With optB86b-vdW, we obtain for AgTlTe (Cmcm) (remark: doubtful: it includes the strain energy of another functional's geometry) an energy difference ΔE with respect to the Pnma phase of 13.07 meV/atom.